- monoclinic Mn$_{2}$Ti$_{2}$F$_{15}$ (P2$_{1}$, monoclinic), (101) face: r2SCAN+U+rVV10 surface energy σ 0.19 J/m²
- triclinic LiGdHg$_{6}$Cd$_{4}$Te$_{4}$Se$_{8}$ (P1, triclinic), (1$\bar{1}$0) face: r2SCAN+rVV10 surface energy σ 0.31 J/m²
- HfZr4Ti2TcSe16(001) slab (#12): r2SCAN+rVV10 surface energy σ 0.17 J/m²
- monoclinic Mg$_{12}$Cd$_{5}$Zn$_{12}$GeSe$_{30}$ (Cm, monoclinic), (010) face: r²SCAN surface energy σ 0.44 J/m²
- orthorhombic Zr$_{4}$Ru$_{7}$Si$_{2}$Sb$_{2}$ (Cmm2, orthorhombic), (110) face: GGA-PBEsol surface energy σ 1.88 J/m²
- cubic Fe$_{3}$Pt (Pm$\bar{3}$n, cubic), (110) face: r2SCAN+rVV10 surface energy σ 2.61 J/m²
- orthorhombic Rb$_{2}$Ce$_{2}$Ti$_{3}$O$_{10}$ (Cmce, orthorhombic), (010) face: r²SCAN surface energy σ 0.15 J/m²
- HfZr2O6 (P42/nmc), (102) surface: r²SCAN surface energy σ 1.41 J/m²
- Ni4B3 (Pnma), (301) surface, no spin: GGA-PBEsol surface energy σ 2.69 J/m²
- CaPbTe2 (I41/amd), (100) surface: r2SCAN+rVV10 surface energy σ 0.37 J/m²
- Ga3P6N13 (R3m), (10-11) surface: r²SCAN (remark: may be polar) surface energy σ 1.87 J/m²
- CsCl-type HfIr, (211) face: GGA-PBEsol surface energy σ 1.77 J/m²
- tetragonal In$_{4}$Sb$_{3}$Se (I$\bar{4}$2m, tetragonal), (103) face: r2SCAN+rVV10 surface energy σ 0.46 J/m²
- triclinic LuBiSc$_{2}$(BO$_{3}$)$_{4}$ (P1, triclinic), (010) face: r²SCAN surface energy σ 0.86 J/m²
- tetragonal ZnBe$_{3}$Te$_{4}$ (I$\bar{4}$2m, tetragonal), (110) face: r²SCAN surface energy σ 0.40 J/m²
- orthorhombic BaCu$_{2}$Si (Pmmn, orthorhombic), (012) face: r²SCAN surface energy σ 0.87 J/m²